Computed values

WTi7N8 (space group P-3m1) by RPBE -> electronic density of states near the Fermi level (within about 0.4 eV) 0.544 states/eV per atom